| formula | symmetry | method | mean distance d_avg of the 2 nearest atoms from the V site [Å] |
|---|---|---|---|
| BrCl2OV | C2/m, no. 12 | r2SCAN+D3(BJ) | 1.782 |